- Cl3IPdRb2 (Amm2, orthorhombic): PBEsol (remark: doubtful) hole mass (harmonic mean over directions) 1.902 m_e
- Al6Cu2IrRu3 (P4mm, tetragonal), neutral Ru vacancy (V_Ru) (site 3 of 3), 48-atom cell, chemical potentials of the pure elements: PBEsol formation energy 1.6 eV
- PdAu6In2 (C2/m), (010) surface, 8.2 Å film: r²SCAN+SOC work function 4.8 eV
- AlGa3N6Sc2 (Cmmm, orthorhombic): PBEsol lowest optical phonon at the zone centre (negative if imaginary) 122.0 cm⁻¹
- Ba3In2O4S2 (I4/mmm), neutral S vacancy, 33-atom cell: r2SCAN net spin moment of the cell 0.000 μB, largest spin moment on one atom 0.000 μB
- AlAsGa2P2 (Pmm2, orthorhombic), neutral Ga vacancy (V_Ga) (site 4 of 4), calculated in a cell of 24 atoms: r2SCAN (remark: doubtful: the cell isn't fully relaxed) net spin moment of the cell 1.595 μB, largest spin moment on one atom 0.241 μB
- InAlTe3 (R3m), Ga substituting for Al, 1 in 7: HSEsol density of states within about 0.4 eV of the Fermi level 0.032 states/eV per atom
- Fe3MnSi8 (P4/mmm, tetragonal): LDA+SOC density of states within about 0.4 eV of the Fermi level 0.480 states/eV per atom, largest spin moment on one atom 0.141 μB, largest orbital moment on one atom, in size 0.000 μB